Simulation summary

Compound	Symmetry	Case	Method	Result
Ti25W5N29	No. 83	-	r2SCAN	volume per atom 9.7 Å³ per atom
Ti3Ni4Si4	No. 71	(121)-oriented surface, ISPIN = 1	r2SCAN	surface energy σ 1.97 J/m2